otherwise H-covered Si(001)-2×1, band of the rock of GeH3 bonded to Si (mixed with the rock of GeH3 bonded to Ge; motion of the slab's own bonds; 2 modes per cell) at the reacting site after the step Ge2H6(g) → GeH3* + GeH3* (at neighbouring atoms of two dimers in one row (bare Si and bare Ge)), 2.4 nm² cell by r²SCAN+rVV10 (remark: the product may have lower forms) → share of the named motion in the band 62 %
CH2CO adsorbed on Cu(111) by detailed balance with unit sticking on r²SCAN+rVV10//rev-vdW-DF2 (remark: the same calculation in rev-vdW-DF2 missed its lab check on binding energies) → log10 of the desorption rate constant in s⁻¹ (200 °C) 10.4, log10 of the desorption rate constant in s⁻¹ (300 °C) 11.2, log10 of the desorption rate constant in s⁻¹ (400 °C) 11.8